Computed values

CoNi$_3$Cu$_4$ [Cmm2], point defect V$_{Cu}^{0}$ (site 3 of 3), 32 atoms per supercell
functional: r2SCAN
density of states within about 0.4 eV of the Fermi level: 0.843 states/eV per atom
spin polarisation near the Fermi level: -59.44 %
largest spin moment on one atom: 2.042 μB

BaCaC2O6 [P21/m]
functional: r2SCAN
formation energy: -2.5 eV per atom

HfPtCuIn [F$\bar{4}$3m], (1 1 0) surface, 4.6 Å thick layer
functional: PBEsol
density of states within about 0.2 eV of the Fermi level: 0.649 states/eV per atom

LiInSe2 [I41/amd]
functional: PBEsol
formation energy: -0.8 eV per atom